DFT results

## aqueous Hf-O scission with H3PO4 as the etching species (Hf(OH)3-OHf(OH)3 cluster for HfO2), no further explicit solvent waters, etchant at 1 M, metal binds the new group first
ωB97M-V/SMD//B3LYP-D4 results
remark: this method missed its lab check; in ωB97M-V/SMD it lies below a neighboring minimum, so is no barrier from that side; includes the metal's uptake of water; the metal may hold too few waters; forms with a further bridge, which can be much lower, were left out
Gibbs energy of the first transition state relative to the separated reactants (Hf-O forms, 25 °C): -21.5 kJ/mol
Gibbs energy of the second transition state relative to the separated reactants (H transfer, 25 °C): -33.6 kJ/mol
Gibbs energy of the third transition state relative to the separated reactants (H transfer, 25 °C): -58.5 kJ/mol

## Si(SiH3)2F-SiH3 + HF2⁻ + NH4⁺ (aqueous Si–Si cleavage, Si cluster model), associative route in 1 M pre-associated etchant with 3 extra explicit solvent waters
LC-ωPBE-D3(BJ)/SMD//B3LYP-D4 results
remark: this method missed its lab check; no saddle was found, so a constrained structure stands in for it
Gibbs energy of the first transition state relative to the separated reactants (Si-F forms and H transfer, 25 °C): 48.1 kJ/mol

## aqueous cleavage of the Si-C bond of SiF3-CH=CH2 (a cluster model of a low-k film, as made or after a plasma) by F⁻, associative attack at 1 molar etchant, with 3 more water molecules included explicitly
r2SCAN-D4/SMD//B3LYP-D4 results
remark: this method missed its lab check; no saddle was found, so a constrained structure stands in for it; in ωB97M-V/SMD it lies below a neighboring minimum, so is no barrier from that side
Gibbs energy of the first transition state relative to the separated reactants (Si-F forms, 25 °C): 26.2 kJ/mol

## oxidation of the Ge–Si bond in Ge(OH)3-SiH3 (a cluster model of SiGe) by aqueous H2O2 in the presence of HCl, 3 additional explicit water molecules, 1 M preassociated etchant, stepwise oxidation
ωB97M-V/SMD//B3LYP-D4 results
remark: this method missed its lab check; no saddle was found, so a constrained structure stands in for it
Gibbs energy of the first transition state relative to the separated reactants (Si-O forms, Ge-Si breaks and H transfer, 25 °C): 25.2 kJ/mol
Gibbs energy of the third transition state relative to the separated reactants (Si-O breaks, 25 °C): -6.6 kJ/mol